Simulation summary

## Ti$_3$CoPd$_2$Ge$_3$ (space group Amm2)
revTPSS results
remark: doubtful: it includes the strain energy of another functional's geometry
energy of mixing from TiPdGe and TiCoGe in the P31m structure: 12.06 meV/atom